Computed values

[r2SCAN+SOC] ZnCN₂ (I-42d), valence-band holes: Seebeck coefficient α for a doping density of 1e+18/cm³ at 300 K = 720 uV/K, Seebeck coefficient α for a doping density of 1e+19/cm³ at 300 K = 521 uV/K, Seebeck coefficient α for a doping density of 1e+20/cm³ at 300 K = 323 uV/K, Seebeck coefficient α for a doping density of 1e+21/cm³ at 300 K = 129 uV/K